Computed values

rev-vdW-DF2 run on N2H4* on Rh(211) at an acac precoverage of 1.7 nm⁻², 1.78 nm² cell, acac: acetylacetonate finished: net Bader charge on the adsorbate = 0.31 e, work function change on adsorption = -0.44 eV, highest harmonic wavenumber of the adsorbate = 3390 cm-1